First-principles data

Task: estimate the DFT-r2SCAN result for AlCo2Ni [P4/mmm] (P = 6 GPa).
Answer: N(E) within ~0.2 eV of EF 0.634 states/eV per atom, mean magnitude of the group velocity on the Fermi surface 2.601 10⁵ m/s, spin polarization near EF -66.56 % and highest spin moment of any atom 1.652 μB

Q: What does DFT-HSE06 give for Pt2SSe [Fmmm]?
A: The E_form is -0.56 eV atom⁻¹.

Q: What does DFT-PBEsol give for Al2O5Sr2 [C2/m] (remark: without LO-TO splitting)?
A: The ω_max(Γ) is 733 cm^-1.

Task: estimate the DFT-r2SCAN result for BaNi3 [R-3m] (-2% uniaxial strain along [0001]) (remark: without LO-TO splitting).
Answer: ω_max(Γ) 261 cm^-1

Task: estimate the DFT-r2SCAN result for ZrGe2O6 [Cm].
Answer: average first-shell bond length around the Ge site 1.864 angstrom

Task: estimate the DFT (LDA) result for Cu5SeZn [P4/mmm].
Answer: N(E) within ~0.2 eV of EF 0.363 states/eV per atom

Q: What does PBEsol+D3 give for In6S2SeTe3 [P1]?
A: The harmonic mean of the directional hole effective masses is 0.241 m_e.

Task: estimate the rVV10 result for calcium dichloride [R-3m].
Answer: Γ-point frequency of the computational cell's topmost phonon branch 287.0 cm^-1

Q: What does DFT-HSE06 give for Ca4MgTe5 [Immm] ((001) biaxial strain, ε = +1%)?
A: The theoretical energy band gap is 2.42 eV.

Q: What does SevenNet-0 (machine-learned potential) give for iron thiochromite [C2/m] ((001) biaxial strain, ε = -0.8%)?
A: The E(ε) − E(0) is 0.518 meV per atom and the average in-plane normal stress (+ tensile, − compressive) is -0.766 GPa.

Task: estimate the DFT (LDA) result for CoCu3 [R-3m] (remark: doubtful: it includes the strain energy of another functional's geometry).
Answer: E_form 0.10 eV atom⁻¹

Q: What does DFT-r2SCAN give for CdTe8Zn7 [P3m1]?
A: The volume per atom is 29.4 Å^3/atom.